Computed values

MgTi4AlN2 (P-6m2, #187) was studied in r2SCAN, where its average net Bader charge per Ti atom equals 0.88 e, its average net Bader charge per Al atom equals -0.85 e and its average net Bader charge per N atom equals -1.93 e.

Within r2SCAN, C15 TaCr2 is found to have an average net Bader charge per Ta atom of 0.72 e and an average net Bader charge per Cr atom of -0.36 e.

Within r²SCAN+U, Na2PbCuF6 (P21/c, #14) is found to have an average net Bader charge per Na atom of 0.90 e, an average net Bader charge per Pb atom of 1.59 e, an average net Bader charge per Cu atom of 1.42 e and an average net Bader charge per F atom of -0.80 e.

Within r2SCAN, Sr10InRu4O20 (I4/m, #87) is found to have an average net Bader charge per Sr atom of 1.60 e, an average net Bader charge per In atom of 1.97 e, an average net Bader charge per Ru atom of 1.90 e and an average net Bader charge per O atom of -1.28 e.